Simulation summary

Within RPBE ΔSCF on r2SCAN+rVV10 geometries, a Hf atom (bonded to 4 F, and to N of the surface) of intact adsorbed HfF4 on clean TiN(100) (adsorption density 0.86 nm⁻²) (remark: not checked against measurements; less sure for a transition metal in a compound) is found to have a ΔEB(Hf 4f7/2) relative to Hf bound to 4 F in HfF4(g), with the adsorbate-free work function φ added to the Fermi-referenced EB of -5.81 eV.

Within HSE06 ΔSCF on r2SCAN+rVV10 geometries, a Hf atom (in C3H9HfO3; bonded to 3 O, and to 2 O of the surface) of the adsorbed product of the step O-H* + Hf(OMe)4 → O-Hf(OMe)3* + MeOH on hydroxylated monoclinic HfO2(-111) surface (2.3 terminal OH/nm², 2.3 bridging OH/nm²) (adsorption density 0.76 nm⁻²) (remark: its lab check passed, but had no case like this; the product may have lower forms; less sure for a transition metal in a compound) is found to have a Hf 4f7/2 binding energy shift relative to the substrate peak of 0.02 eV.

Within r2SCAN ΔSCF on r2SCAN+rVV10 geometries, a Hf atom (bonded to 4 N, and to Ni of the surface) of intact adsorbed Hf(NMe2)4 on bare NiAl(110) (coverage 1.08 per nm²) (remark: not checked against measurements; less sure for a transition metal in a compound) is found to have a core-level Hf 4f7/2 binding-energy shift (relative to Hf bonded to 4 N in gaseous Hf(NMe2)4, after adding the adsorbate-free surface's work function) of 0.17 eV, an initial-state part of the Hf 4f7/2 shift (relative to Hf bonded to 4 N in gaseous Hf(NMe2)4, after adding the adsorbate-free surface's work function) of 2.30 eV and a final-state (screening) part of the Hf 4f7/2 shift (relative to Hf bonded to 4 N in gaseous Hf(NMe2)4, after adding the adsorbate-free surface's work function) of -2.13 eV.

A Hf atom (in Cl3Hf; bonded to 3 Cl, and to 2 O of the surface) of the adsorbed product of the step HfCl4 → HfCl3* + Cl* on bare β-Ga2O3(010) (coverage 0.73 per nm²) was studied in PBEsol ΔSCF on r2SCAN+rVV10 geometries (remark: not checked against measurements; the surface is metastable, as it has a lower form; the product may have lower forms; less sure for a transition metal in a compound), where its Hf 4f7/2 BE shift from Hf with 4 bonded Cl neighbors in HfCl4 vapor equals -1.31 eV.

A Hf atom (in C2H7HfO3; bonded to 3 O, and to 2 O of the surface) of the adsorbed product of the step O-Hf(OMe)3* + H2O → O-Hf(OH)(OMe)2* + MeOH (earlier: Hf(OMe)4 monomer binds at O-H and loses OMe as MeOH) on (101) face of alpha-cristobalite SiO2 carrying 4.9 hydroxyls per square nanometre as single silanols (adsorption density 0.61 nm⁻²) was studied in HSE06 ΔSCF on r2SCAN+rVV10 geometries (remark: not checked against measurements; the product may have lower forms; less sure for a transition metal in a compound), where its core-level Hf 4f7/2 binding-energy shift (relative to Hf bonded to 4 O in gaseous Hf(OMe)4) equals 0.88 eV.

A Hf atom (in C12H27HfO3; bonded to 3 O, and to 2 N of the surface) of the adsorbed product of the step N-H* + Hf(OtBu)4 → N-Hf(OtBu)3* + tBuOH on (0001) face of beta-Si3N4 bearing 6.0 NH2 and 6.0 NH species per square nanometre (adsorption density 0.67 nm⁻²) was studied in HSE06 ΔSCF on r2SCAN+rVV10 geometries (remark: not checked against measurements; the product may have lower forms; less sure for a transition metal in a compound), where its core-level Hf 4f7/2 binding-energy shift (relative to Hf bonded to 4 O in gaseous Hf(OtBu)4) equals -1.07 eV.

Within HSE06 ΔSCF on r2SCAN+rVV10 geometries, a Hf atom (in C9H24HfN3; bonded to 3 N, and to Si of the surface) of the adsorbed product of the step Hf(NEtMe)4 → Hf(NEtMe)3* + NEtMe* on clean Si(100)-p(2×2) surface with asymmetric dimers (adsorption density 0.85 nm⁻²) (remark: not checked against measurements; the product may have lower forms; less sure, as electrons probably drifted into a level that the hole pulls down; less sure for a transition metal in a compound) is found to have a Hf 4f7/2 XPS chemical shift vs. Hf bonded to 4 N in TEMAHf vapor of 0.74 eV.

Within HSE06 ΔSCF on r2SCAN+rVV10 geometries, a Hf atom (bonded to 4 F, and to 3 O of the surface) of intact adsorbed HfF4 on amorphous Al2O3 with 7.2 OH per nm² (coverage 0.90 per nm²) (remark: not checked against measurements; one small patch, and a learned potential made the glass; the surface is metastable, as it has a lower form; a bond of the surface opens; less sure for a transition metal in a compound) is found to have a Hf 4f7/2 BE shift from Hf with 4 bonded F neighbors in HfF4 vapor of -3.15 eV.

A Hf atom (bonded to 4 N, and to 3 Rh of the surface) of intact adsorbed Hf(NMe2)4 on uncovered (111) face of rhodium (adsorption density 1.01 nm⁻²) was studied in r2SCAN ΔSCF on r2SCAN+rVV10 geometries (remark: not checked against measurements; less sure for a transition metal in a compound), where its core-level Hf 4f7/2 binding-energy shift (relative to Hf bonded to 4 N in gaseous Hf(NMe2)4, after adding the adsorbate-free surface's work function) equals 0.11 eV, its initial-state part of the Hf 4f7/2 shift (relative to Hf bonded to 4 N in gaseous Hf(NMe2)4, after adding the adsorbate-free surface's work function) equals 2.30 eV and its final-state (screening) part of the Hf 4f7/2 shift (relative to Hf bonded to 4 N in gaseous Hf(NMe2)4, after adding the adsorbate-free surface's work function) equals -2.19 eV.

A Hf atom (bonded to 12 C) of gaseous bis(cyclopentadienyl)dimethylhafnium (HfCp2Me2) (free molecule) was studied in r2SCAN ΔSCF on r2SCAN+rVV10 geometries (remark: its lab check passed, but lacked some of these elements; less sure for a transition metal in a compound), where its Hf 4f7/2 BE shift from Hf with 4 bonded Cl neighbors in HfCl4 vapor equals -3.31 eV, its Hf 4f7/2 CLS in the initial-state approximation, relative to Hf bonded to 4 Cl in an isolated HfCl4 molecule equals -2.80 eV and its core-hole screening part of the Hf 4f7/2 CLS relative to Hf coordinated to 4 Cl in an isolated HfCl4 molecule equals -0.51 eV.

A Hf atom (bonded to 4 Cl, and to 2 O of the surface) of intact adsorbed HfCl4 on Mo(110) with half a monolayer of O adsorbed at three-fold hollows in a (2×1) pattern (adsorption density 0.89 nm⁻²) was studied in r2SCAN ΔSCF on r2SCAN+rVV10 geometries (remark: not checked against measurements; at best metastable, as a reacted form is lower; less sure for a transition metal in a compound), where its ΔEB(Hf 4f7/2) relative to Hf bound to 4 Cl in HfCl4(g), with the adsorbate-free work function φ added to the Fermi-referenced EB equals -2.42 eV, its Hf 4f7/2 BE shift due to initial-state effects, relative to Hf with bonds to 4 Cl in HfCl4 vapor, with the adsorbate-free surface's WF added equals -0.06 eV and its Hf 4f7/2 binding-energy shift due to final-state effects, relative to hafnium bonded to 4 chlorine atoms in gaseous HfCl4, after adding the work function of the surface without adsorbates equals -2.36 eV.

A Hf atom (in Cl3Hf; bonded to 3 Cl, and to 2 Co of the surface) of the adsorbed product of the step HfCl4 → HfCl3* + Cl* on uncovered (0001) face of cobalt (adsorption density 1.19 nm⁻²) was studied in RPBE ΔSCF on r2SCAN+rVV10 geometries (remark: not checked against measurements; the product may have lower forms; less sure for a transition metal in a compound), where its ΔEB(Hf 4f7/2) relative to Hf bound to 4 Cl in HfCl4(g), with the adsorbate-free work function φ added to the Fermi-referenced EB equals -3.50 eV.